{"compound": "U2PN2", "space_group": "P-3m1", "method": "r²SCAN", "maximum local moment m_max [μB]": 1.26, "saturation magnetisation μ_0M_s [T]": 0.42, "absolute spin polarisation at the Fermi level [%]": 100, "experimental value": "ordered moment = 1.7 μB (for U, 4.2 K)"}
{"compound": "MnTi3V2(PO4)6", "space_group": "R3", "method": "r2SCAN+U", "remark": "the magnetic order is undecided", "maximum local moment m_max [μB]": 4.13, "saturation magnetisation μ_0M_s [T]": 0.03, "E(lowest non-FM order) − E(FM) [meV per magnetic atom]": -10}
{"compound": "ordered V3Ge0.5Si0.5", "space_group": "Pm-3", "method": "r²SCAN", "remark": "the magnetic order is undecided", "maximum local moment m_max [μB]": 0.16, "saturation magnetisation μ_0M_s [T]": 0.15, "absolute spin polarisation at the Fermi level [%]": 43, "E(lowest non-FM order) − E(FM) [meV per magnetic atom]": 4}
{"compound": "ScLaSi", "space_group": "I4/mmm", "method": "r²SCAN", "maximum local moment m_max [μB]": 0.25, "saturation magnetisation μ_0M_s [T]": 0.15, "absolute spin polarisation at the Fermi level [%]": 61, "E(lowest non-FM order) − E(FM) [meV per magnetic atom]": 7}
{"compound": "V2Mg2CuO8", "space_group": "P21/c", "method": "r2SCAN+rVV10", "remark": "the magnetic order is undecided", "maximum local moment m_max [μB]": 0.67, "saturation magnetisation μ_0M_s [T]": 0.08, "E(lowest non-FM order) − E(FM) [meV per magnetic atom]": 0.0}
{"compound": "CoSc2Ge2", "space_group": "C2/m", "method": "r²SCAN", "maximum local moment m_max [μB]": 0.98, "saturation magnetisation μ_0M_s [T]": 0.00, "absolute spin polarisation at the Fermi level [%]": 0.00, "E(lowest non-FM order) − E(FM) [meV per magnetic atom]": -7}
{"compound": "Dy3FeSi2", "space_group": "Pnma", "method": "r²SCAN", "remark": "4f moments left out", "maximum local moment m_max [μB]": 2.31, "saturation magnetisation μ_0M_s [T]": 0.10, "absolute spin polarisation at the Fermi level [%]": 70, "E(lowest non-FM order) − E(FM) [meV per magnetic atom]": 18}
{"compound": "Mn3Mg2O7", "space_group": "P-1", "method": "r²SCAN", "maximum local moment m_max [μB]": 3.13, "saturation magnetisation μ_0M_s [T]": 0.00, "E(lowest non-FM order) − E(FM) [meV per magnetic atom]": -43}